Within HISS, SrMn2Sb2 (P-3m1) (remark: not the ground state; doubtful: it relaxed to a cell whose proportions differ from the given one's by over 8%) is found to have a max. atomic spin moment ms of 4.745 μ_B.

SrO2 (Immm, #71) (with the lattice vectors of CaO2) was studied in DFT-r2SCAN, where its calculated band gap equals 2.63 eV.

Within DFT-r2SCAN, BaPdGe3 (Fmm2, #42) is found to have an average DOS within approximately ±0.4 eV of the Fermi level of 0.336 states/eV per atom.

Within DFT-PBEsol, Cs2HgSnS4 (C2, #5) is found to have a θD from the mean sound velocity of 142.6 K.

AlB2-type VB2 (P6/mmm, #191) (sheared by +4.5% between the [0001] and [1-100] axes) was studied in DFT (LDA), where its average DOS within approximately ±0.2 eV of the Fermi level equals 0.390 states/eV per atom, its average band velocity magnitude at EF equals 5.026 10⁵ m/s, its E_strain equals 12.00 meV per atom and its tangential stress equals 11.36 GPa.

Within DFT-PBEsol, CsLiS (P-6m2, #187) is found to have a conduction-band effective mass of 0.33 m0.

Within DFT-r2SCAN, SrPt2Cu3 (P6/mmm, #191) is found to have a crystal density of 10.94 g/cc, an average nearest-neighbour interatomic distance of 2.661 Å, a unit-cell edge length a of 5.317 Å, a lattice parameter c of 4.144 Å and an average Cu-site bond length (8 nearest neighbors) of 2.619 Å.

CaZn4S5 (I-4m2, #119) was studied in DFT (LDA) (remark: without LO-TO splitting), where its highest optical phonon frequency at Γ equals 381 cm⁻¹.

GaSb3Se4Te2 (R3m, #160) (+0.8% (0001) biaxial strain) was studied in optB88-vdW, where its average DOS within approximately ±0.2 eV of the Fermi level equals 0.090 states/eV per atom, its E_strain equals 0.635 meV per atom and its average of the two in-plane principal stresses (tension taken as positive) equals 0.559 GPa.

Within RS-DDH, RbHS (P2_1/m, #11) (-0.75% (010) biaxial strain) is found to have a calculated direct band gap of 5.839 eV.

B4AsP3 (P63mc) was studied in DFT-r2SCAN, where its ΔHf equals -0.38 eV/atom.

Within DFT-r2SCAN, WSnS2Se2 (R3m, #160) is found to have an average DOS within approximately ±0.2 eV of the Fermi level of 0.142 states/eV per atom.

LaZrTaO6 (P-31c, #163) (with the lattice vectors of LaTiTaO6) was studied in DFT-PBEsol, where its lowest zone-center optical phonon frequency (negative if imaginary) equals 55.91 cm⁻¹, its ε∞ (isotropic average) equals 4.624, its polarization-averaged long-wavelength refractive index equals 2.150 and its birefringence Δn (ne − no) equals -0.140.

B3P2Sb (P3m1, #156) was studied in DFT-PBEsol, where its calculated band gap equals 0.17 eV.

GaIn6Sb2As5 (R3m, #160) was studied in PET-OMat-S (machine-learned potential), where its Hill-averaged shear modulus GH equals 21.59 GPa, its Hill-averaged Young's modulus equals 55.79 GPa, its second-order elastic constant C11 equals 75.83 GPa, its second-order elastic constant C12 equals 30.46 GPa, its second-order elastic constant C13 equals 25.71 GPa and its second-order elastic constant C33 equals 86.83 GPa.

CoVO3 (Cmcm, #63) was studied in HISS, where its net magnetization equals 0.80 μ_B/atom.

SnSi5 (I-4m2, #119) (with the lattice vectors of GeSi5) was studied in DFT-HSE06, where its calculated band gap equals 0.61 eV.

CaRuCoAs2 (I-4m2, #119) was studied in DFT-r2SCAN, where its calculated band gap equals 0.00 eV.

Within BLYP, D03 Cu3Al (uniaxially strained by +0.75% along [111]) is found to have a lowest zone-center optical phonon frequency (negative if imaginary) of 127.2 cm⁻¹.

Within DFT-r2SCAN, La3ZnCd (Cmcm, #63) is found to have a crystal density of 6.533 g/cc, an average nearest-neighbour interatomic distance of 3.278 Å, a unit-cell edge length a of 5.507 Å, a b-axis length of 19.92 Å, a lattice parameter c of 5.511 Å and an average distance from Zn to its 8 nearest neighbors of 3.317 Å.

Within DFT (LDA), Y2O (Fddd, #70) is found to have a calculated band gap of 0.00 eV.

WCoPt (Imm2, #44) was studied in PET-OMat-S (machine-learned potential), where its lowest zone-center optical phonon frequency (negative if imaginary) equals 112.2 cm⁻¹.

W3V (Fm-3m, #225) was studied in SOGGA, where its average DOS within approximately ±0.4 eV of the Fermi level equals 0.441 states/eV per atom.

Within DFT-PBEsol, Hf2In2N (R-3m, #166) (at 8 gigapascals) is found to have an atomic volume of 17.2 A^3/atom.